Ba10CaLa [I4/mmm, No. 139] / r²SCAN (remark: doubtful: the cell and its end members may not have kept one structure) / mixing enthalpy with respect to P4/mmm Ba5Ca and P4/mmm Ba5La: 0.183 meV per atom